DFT results

According to HSE06+D3, orthorhombic CS2 (Pnma) (at a pressure of 1 GPa) has a lattice constant a of 8.540 Å, a lattice constant b of 6.428 Å, a lattice constant c of 5.506 Å, a density of 1.673 g/cm³, a mean distance to the nearest neighbour of 1.541 Å and a shortest distance from S to its first shell of neighbours of 1.541 Å. In the lab, CS2 (Cmce) at ambient pressure shows a density of 1.554 g/cm³.

According to r2SCAN+rVV10, trigonal Hf2TiS6 (P-31m) has a lattice constant a of 6.162 Å, a lattice constant c of 5.823 Å, a density of 5.179 g/cm³ and a mean distance to the nearest neighbour of 2.466 Å.

According to GGA-PBEsol, monoclinic Na2OsRuF12 (C2) has a lattice constant a of 11.22 Å, a lattice constant b of 9.021 Å, a lattice constant c of 5.228 Å, a density of 4.010 g/cm³, a mean distance to the nearest neighbour of 1.934 Å and a β of the conventional cell of 117.7 °.

According to r²SCAN, tetragonal NiAgGa4 (P4/mmm) (-2% axial strain in the [001] direction) has a lattice constant a of 4.044 Å, a lattice constant c of 6.137 Å, a density of 7.369 g/cm³, a mean distance to the nearest neighbour of 2.466 Å, a shortest distance from Ni to its first shell of neighbours of 2.427 Å and a longest distance from Ni to its first shell of neighbours of 2.427 Å.